Simulation summary

Q: What does PET-OMat-S (machine-learned potential) give for Mo3Te (Fm-3m)?
A: The heat of formation is 0.48 eV/atom.

Task: estimate the LDA result for In₆AsSb₅ (Cm).
Answer: computed Eg 0.00 eV

Task: estimate the r²SCAN result for FeSi-type OsSi (P213) (remark: doubtful).
Answer: me* 2.31 m_0

Task: estimate the GGA-PBEsol result for K4AgAuBi2 (C2/m) (-1% biaxial strain in the (100) plane).
Answer: computed min. direct gap 1.162 eV